First-principles data

At the DFT-r2SCAN level, tetragonal Pb<sub>3</sub>HgTe<sub>4</sub> (P4/mmm) (pressure: 8 GPa) shows an optical reflectance for 589 nm light of 63.66 %, an extinction coefficient k at 589 nm of 4.385, a n(193 nm) of 1.233 and an extinction coefficient k at 193 nm of 1.519.
According to DFT (LDA), tetragonal Ti<sub>4</sub>TaGe<sub>5</sub> (P4/mmm) has an optical reflectance for 589 nm light of 67.39 %, a n(589 nm) of 2.521, an extinction coefficient k at 589 nm of 4.304 and an extinction coefficient k at 193 nm of 2.963.
According to DFT-HSE06, tetragonal K<sub>2</sub>CuAuCl<sub>6</sub> (I4/mmm) (remark: doubtful: the result may have an error that comes from the set-up or the analysis) has an optical reflectance for 589 nm light of 45.52 %.
At the DFT-HSE06 level, tetragonal ordered Cd<sub>0.25</sub>Zn<sub>0.75</sub>O (P-4m2) ((001) biaxial strain, ε = -1.5%) shows an optical reflectance for 589 nm light of 13.45 %, a n(589 nm) of 2.092, an extinction coefficient k at 589 nm of 0.327, a n(193 nm) of 1.868 and an extinction coefficient k at 193 nm of 0.354.
At the DFT-PBEsol level, CrB-type NbB (Cmcm) ((001) biaxial strain, ε = +2.25%) shows an optical reflectance for 589 nm light of 51.57 %, a n(589 nm) of 3.237, an extinction coefficient k at 589 nm of 2.964, a n(193 nm) of 1.854 and an extinction coefficient k at 193 nm of 2.394.
According to DFT-r2SCAN, tetragonal V<sub>5</sub>RhIn<sub>2</sub> (P-4m2) has an optical reflectance for 589 nm light of 60.65 % and a n(193 nm) of 1.200.
At the BEEF-vdW level, rhombohedral AuSbSn (R-3m) shows an optical reflectance for 589 nm light of 70.86 %, a n(589 nm) of 2.163, an extinction coefficient k at 589 nm of 4.437, a n(193 nm) of 0.650 and an extinction coefficient k at 193 nm of 1.908.
According to rev-vdW-DF2, rhombohedral NbSn<sub>2</sub>S<sub>3</sub>Se<sub>3</sub> (R3) (pressure: 6 GPa) has an optical reflectance for 589 nm light of 38.36 %, a n(589 nm) of 3.233, an extinction coefficient k at 589 nm of 1.750, a n(193 nm) of 1.536 and an extinction coefficient k at 193 nm of 2.428.